Simulation summary

Within r²SCAN+rVV10//rev-vdW-DF2, the reaction MoOI* → MoO* + I* on Mo(111) (remark: the same calculation in rev-vdW-DF2 missed its lab check) is found to have a barrier height from the adsorbed reactant to the transition state of 0.58 eV. the H-transfer step from adsorbed CH3N to the Ru(0001) surface, CH3N* → CH2N* + H* was studied in RPBE//rev-vdW-DF2, where its barrier height from the adsorbed reactant to the transition state equals 0.83 eV. Within rev-vdW-DF2, the Cl-transfer step from adsorbed AlHCl2 to the Ir(111) surface, AlHCl2* → AlHCl* + Cl* (remark: this method missed its lab check; a bond is so stretched that an adsorbate may be little more than its pieces) is found to have a barrier height from the adsorbed reactant to the transition state of 0.35 eV. the elementary step CH2NH* → CHNH* + H* over the silicon-terminated (021) facet of C49-phase TiSi2 (axis convention a < c < b) was studied in RPBE//rev-vdW-DF2 (remark: the surface itself rearranges), where its barrier height from the adsorbed reactant to the transition state equals 0.92 eV. Within RPBE//rev-vdW-DF2, AlClF* → AlCl* + F* on the Al-terminated Al3Ta(110) surface is found to have a barrier height from the adsorbed reactant to the transition state of 0.65 eV. the elementary step SiCl2CH3* + * → CH3* + SiCl2* on Si-terminated TaSi2(10-12) was studied in r²SCAN+rVV10//rev-vdW-DF2 (remark: the same calculation in rev-vdW-DF2 missed its lab check), where its barrier height from the adsorbed reactant to the transition state equals 0.76 eV. CH3C(CH)OH(a) → CH3C(CH)O(a) + H(a) on RhAl(110)-Al/Rh was studied in r²SCAN+rVV10//rev-vdW-DF2 (remark: the same calculation in rev-vdW-DF2 missed its lab check), where its barrier height from the adsorbed reactant to the transition state equals 0.52 eV. Within rev-vdW-DF2, the reaction CHOH* → HCO* + H* on Ni/Si-terminated NiSi(111) (remark: this method missed its lab check) is found to have a barrier height from the adsorbed reactant to the transition state of 0.45 eV.